Zn4B6O12S (I-43m), at 300 K by r2SCAN => median vg of heat-carrying phonons 4.2 km/s
trigonal Sr2(CN2)F2 (P-3m1, trigonal), at 300 kelvin by r2SCAN => median group speed of heat-carrying modes in the direction of poorest heat conduction 2.1 km/s, κ-weighted median phonon lifetime for transport along the least conductive direction 8.2 ps
cubic Zn4P6ON12 (I-43m, cubic), at 600 kelvin by r2SCAN => median vg of heat-carrying phonons 4.2 km/s
monoclinic C4H4Li2O6 (Cc, monoclinic), at 300 kelvin by r²SCAN+rVV10 => median vg (heat carriers, highest-κ direction) 1.9 km/s
hexagonal Ba3Co(CN)3 (P6_3/m, hexagonal), at 300 kelvin by r2SCAN => median vg (heat carriers, highest-κ direction) 1.7 km/s
monoclinic Pt(SO4)2 (C2/m, monoclinic), at 600 kelvin by r²SCAN+rVV10 => median vg (heat carriers, highest-κ direction) 2.7 km/s, median phonon scattering time for heat-carrying modes in the direction of best heat conduction 2.6 ps
Ag2MnTeO6 (R3), at 300 K by r²SCAN+U => median vg of heat-carrying phonons 2.3 km/s
trigonal ZnS2O6F2 (P-3, trigonal), at 300 kelvin by r²SCAN+rVV10 => median vg (heat carriers, highest-κ direction) 1.9 km/s, median phonon scattering time for heat-carrying modes in the direction of best heat conduction 3.6 ps
α-SrCN2 (Pnma, orthorhombic), at 300 kelvin by r2SCAN => median group speed of heat-carrying modes in the direction of poorest heat conduction 1.5 km/s, κ-weighted median phonon lifetime for transport along the least conductive direction 13 ps